Crystal & Case & Functional & Remark & Result \\
\hline
rhombohedral perovskite LaAlO₃ & Co_Al center, total magnetic moment 1 μB for q = +1 and 0 μB for q = 0 & DD-r2SCAN & a lower electronic state was found; such barriers missed their lab check, and real ones can be far lower & classical capture barrier from the configuration-coordinate curves (hole capture at charge 0) 0.08 eV; Marcus capture barrier (hole capture at charge 0) 0.07 eV \\
clean (110) surface of molybdenum & band of the symmetric Mo-O stretch of O bonded to C and two Mo (2 modes per cell) at the reacting site after the step Ru(dmbd)(CO)3 → Ru(dmbd)(CO)2* + CO* (dmbd = 2,3-dimethylbutadiene), in-plane cell area of 1.1 nm² & rev-vdW-DF2 & the product may have lower forms & mean length of the stretching bonds 2.196 Å \\
Cu substituting for Al at the coincidence interface of Al₃Sc(111) with N-terminated wurtzite AlN(000-1) & 1 solute per 1.16 nm², 4:13 surface unit cell match, twist angle 13.9°, AlN strain 3.2% and 3.2% & PBEsol & the same calculation in r2SCAN missed its lab check; an idealized interface, with no sites tried inside the AlN; the conductor would break within itself first; the fracture surfaces are metastable & Rice-Wang change in the work of separation per solute atom (negative if embrittling) (solute on the Al3Sc fracture surface) 0.10 eV \\
isolated Y adatom on single-layer WS₂ & - & rev-vdW-DF2 & the same calculation in r2SCAN+rVV10 missed its lab check on metal adatoms & adsorption energy from the free atom (negative if bound) -1.924 eV \\
bare Al(111) & reaction F* + H* → HF (ligand's removal by adsorbed hydrogen; following HF → F* + H*), 1.10 nm² cell & transition-state theory on r2SCAN+rVV10 & not checked against measurements & log10 of the rate constant of crossing the barrier in s⁻¹ (100 °C) -4.6; log10 of the rate constant of crossing the barrier in s⁻¹ (200 °C) -0.9; log10 of the rate constant of crossing the barrier in s⁻¹ (300 °C) 1.5; log10 of the rate constant of crossing the barrier in s⁻¹ (400 °C) 3.2 \\
gaseous NbCl4(OtBu) & name: (tert-butoxo)tetrachloroniobium & ωB97M-V//ωB97X-D3(BJ) & - & Nb 4d share of the extra electron's orbital in the relaxed anion 68 %; Cl 3p share of the extra electron's orbital in the relaxed anion 25 %; share of the extra electron's orbital in the relaxed anion that lies outside the free atoms' occupied shells 6 %; root-mean-square radius of the extra electron's orbital in the relaxed anion 1.6 Å \\
hydrogen interstitial defect in a-In-Nb-O, In/Nb = 5/1 & averaged across sites & HSE06 & a learned potential made the glass; not checked against measurements; in r2SCAN it would probably ionise first at some sites & lowest single-hop barrier (charge -1, H moves among the metals) 0.96 eV \\
interstitial O near the interface of amorphous Al2O3 on bixbyite In2O3(001) & 7.5 Å into the bixbyite In2O3 from interface 1, bonded to 1 In + 2 O at charge +2, bonded to 4 In at charge -2 & HISS & one site in one model; the defect moves or rebonds away from this site; its depth differs with its charge; the same calculation in HSE06 missed its lab check & transition level above valence band of bixbyite In2O3 (0/-2) 2.96 eV \\
F-43m ZnSe containing 6.9×10²⁰ cm⁻³ of P_Se defects (3.12% of Se sites) & periodically repeated neutral dopants, lattice constants fixed at the undoped r2SCAN values, no SOC & r2SCAN & the same calculation in HSE06 missed its lab check & computed change in the band gap (undoped host with as many holes in jellium) 0.019 eV; rise of the absorption edge (undoped host with as many holes in jellium) 0.290 eV; optical effective mass (undoped host with as many holes in jellium) 0.698 m_e; unscreened plasma energy (undoped host with as many holes in jellium) 1.16 eV \\
amorphous Ga-Zn oxide (Ga:Zn = 2:1) & Ga atom (bonded to 5 O; to 4 O without the defect; 3.68 Å from the defect) at an O vacancy with one H 3.6 Å away (charge -1; as H on metal; the missing O was bonded to 2 Ga and 1 Zn; the metals nearest to the vacant site are Ga at 1.5 Å, Ga at 1.6 Å, Zn at 2.1 Å, Ga at 3.2 Å and Ga at 3.2 Å) & r2SCAN & not checked against measurements; a learned potential made the glass; metals trap two of the electrons; includes a lasting rearrangement of the glass; without the cell's charged background, about 0.2 eV higher per unit of positive charge; with the core hole its sign may differ & initial-state Ga 1s binding-energy shift (relative to its element's mean in the defect-free film) -0.32 eV; initial-state Ga 1s binding-energy shift (relative to the same atom without the defect) -0.64 eV \\
Mg-doped monoclinic ZrO₂ (P21/c) with 3.12% of cation sites doped, charge-compensating O vacancies on 1.56% of O sites and uncompensated O vacancies on a further 3.12% & unstressed, disorder represented by a single Zr₃₁MgO₆₁ quasirandom cell & r2SCAN+rVV10 & - & effective coordination number of Mg 5.7; mean bond length of Mg 2.111 Å; effective coordination number of Zr 6.4; mean bond length of Zr 2.136 Å; effective coordination number of O 3.4; mean bond length of O 2.137 Å \\
ZB GaAs & B_Ga-Ga_As complex, charge -1, spin 1/2, about Cs symmetry, nucleus: Ga with 4 As at 2.46 to 2.47 Å, 6.21 Å from the atom with the most spin, mean of 2 alike & DD-PBE0 on HSE06 geometries & the isotropic part lacks core polarization & isotropic ⁶⁹Ga hyperfine coupling a 49.3 MHz; axial ⁶⁹Ga hyperfine coupling b (A∥ = a + 2b) 7.08 MHz \\
OH-terminated α-cristobalite SiO₂(101) with 4.9 single Si-OH groups per nm² & band of the C-H stretch of CH2 bonded to C and N (the 3rd highest in wavenumber of 3 such; 2 modes per cell) at the reacting site after the step O-H* + SiMe3(NC4H8) → O-SiMe2(NC4H8)* + CH4, in-plane cell area of 1.6 nm² & PBEsol & not checked against measurements; the product may have lower forms & infrared intensity (per cell, field normal to the surface) 30 km/mol \\
amorphous In-Ga-Zn oxide (In:Ga:Zn = 3:1:1) & O atom (bonded to 3 In and 1 Zn; 3.37 Å from the defect) at an O vacancy (charge +2; the missing O was bonded to 3 In and 1 Zn; nearest metals Zn at 2.1 Å, In at 2.3 Å, In at 2.4 Å, In at 2.6 Å and Ga at 3.8 Å) & r2SCAN & such values missed their lab check; a learned potential made the glass & quadrupole coupling C_Q of ¹⁷O -2.12 MHz; field-gradient asymmetry η 0.73 \\
(111) face of bare silver & ordered monolayer of the phosphonic acid C11H26NO3P (R-PO(OH)2 → RPO3H* + ½ H2, R = 11-aminoundecyl) & optB88-vdW on rev-vdW-DF2 geometries & this kind of calculation missed its lab check & packing density with the lowest energy per molecule (out of 3.47, 3.97 and 4.63) 3.97 molecules/nm² \\
chlorinated (-111) facet of m-HfO₂ carrying 9.2 Cl per square nanometre & ligand transfer Cl* + SiI(CH3)3 → I* + SiCl(CH3)3, which hands I to a top Hf atom (originally bonded to 4 O and 3 Cl), surface area of 1.31 nm² per cell & r2SCAN+rVV10 & this method missed its lab check on barriers; a lower path may exist; includes a rearrangement after desorption; includes the strain of a crowded layer & overall barrier (largest rise from any state to a later one, desorption included) 2.11 eV \\